Calculated properties

r2SCAN gives ZrBa3F10 (Cmcm) (temperature: 50) a maximum directional lattice thermal conductivity at 50 K from the Boltzmann transport equation with r2SCAN of 4.46 W/m·K, a directionally averaged lattice thermal conductivity κ_l at 50 K for a monoisotopic composition (Peierls–Boltzmann equation, r2SCAN) of 3.98 W/m·K, a four-phonon scattering fraction for heat-carrying modes at 50 K from the Boltzmann transport equation with r2SCAN of 9.9 %, a phonon mean free path at 50% cumulative lattice thermal conductivity at 50 K (BTE, r2SCAN) of 140.6 nm, an aa component of the lattice thermal conductivity tensor at 50 K (BTE with r2SCAN force constants) of 4.46 W/m·K and a κ_L along b at 50 K (r2SCAN, phonon BTE) of 3.16 W/m·K.
r²SCAN+U predicts that CuB4O7 (Cmcm) has a magnetization M of 0.00 μB/atom.
r2SCAN predicts that Zr2MgN (R-3m) has a calculated energy band gap of 0.00 eV.
r2SCAN gives Al5CdBa5 (P-6m2) a density of 4.25 g/cm3, an energy above the lowest-energy combination of other phases of 2 meV atom⁻¹, an atomisation energy per atom of 2.96 eV atom⁻¹ and a D(E_F) of 0.62 per eV per atom.